Simulation summary

When TaCl5 adsorbed on Si-terminated TaSi2(10-12) precovered with 7.9 Cl per nm² (1.53 nm² cell) is calculated with rev-vdW-DF2 (remark: the surface itself rearranges; the layer rearranges into a lower form than its reference; may include a further rebuilding of the surface), the longest Ta–Cl bond in the adsorbed species is 2.34 Å.